Calculations on a (10-12) grain boundary in Ru with C for its roomy atom, in a 2-fold cell with r2SCAN meta-GGA yield an excess volume of 0.556 Å and a specific resistance of 0.726 fΩ m². With r2SCAN meta-GGA, we obtain for the O-doped Mo Σ3(111) GB (substitution at the compact site) an excess volume of 0.464 Å and a specific resistance of 0.939 fΩ m². With r2SCAN meta-GGA, we obtain for a Σ5(210) grain boundary in Cu with O for its roomy atom and its tight atom taken out an excess volume of 0.753 Å and a specific resistance of 1.251 fΩ m². With r2SCAN meta-GGA, we obtain for a Σ13(134) grain boundary in Mo with O in hole 1 and C in hole 3 an excess volume of 0.520 Å and a specific resistance of 1.170 fΩ m². Calculations on a Σ13(510) grain boundary in Cu with S in hole 1 with r2SCAN meta-GGA yield an excess volume of 0.733 Å and a specific resistance of 0.47 fΩ m².